DFT results

According to r2SCAN meta-GGA, Hg$_3$PbS$_2$Se$_2$ [Cmm2] has a theoretical electronic band gap of 0.64 eV.